LDA gives the (11-20) surface of AlInO3 (R3c) (10.4 Å film) a CBM depth below vacuum of 5.4 eV.
PBE+D4 predicts that an isolated sheet of Bi3SbTe6 (Cm, No. 8) (1 ML) has a calculated VBM–CBM gap of 1.0 eV.